Simulation summary

* tetragonal Ba1 Fe2 O6 Pb1 (space group P4/mmm, tetragonal), -1.6% (001) biaxial strain: PBEsol strain normal to the (001) plane 1.465 %